Computed values

Calculations on BiYO4 (space group I41/amd) with DFT-LDA yield a calculated band gap Eg of 0.9 eV. Calculations on magnesium carbodiimide (space group R-3m) (+3% axial strain along [0001] at fixed cross-section) with DD-r2SCANH yield a calculated band gap Eg of 6.2 eV.